[DD-PBE0 on HSE06 geometries] monoclinic hafnia, O monovacancy neighboring substitutional W on the Hf site, charge +2, spin 1, on the O site with 3 Hf at a mean 2.08 Å, about C1 symmetry, nucleus: W with 6 O at 1.93 to 2.23 Å, part of the defect and with the most spin: net spin on the atom (in its Voronoi cell) = 1.371 electrons
[PBEsol on HSE06 geometries] silicon-I, interstitial Cl atom, charge 0, spin 1/2, about C2 symmetry, nucleus: Si with 1 Cl at 2.17 Å and 3 Si at 2.31 to 2.37 Å, with the most spin, mean of 2 alike (remark: the cell is far too small for this state; sensitive to the k-mesh): net spin on the atom (in its Voronoi cell) = 0.051 electrons
[PBEsol on HSE06 geometries] monoclinic zirconium dioxide, substitutional Ir on the Zr site, charge +3, spin 2, about C1 symmetry, nucleus: Zr with 7 O at 2.04 to 2.26 Å, 3.23 Å from the atom with the most spin (remark: not a gapped ground state in this method): net spin on the atom (in its Voronoi cell) = 0.004 electrons
[PBEsol on HSE06 geometries] 3C-gallium(III) phosphide, substitutional Ta on the Ga site, charge 0, spin 1, about Td symmetry, nucleus: Ga with 4 P at 2.35 to 2.37 Å, 3.89 Å from the atom with the most spin, mean of 12 alike: net spin on the atom (in its Voronoi cell) = 0.025 electrons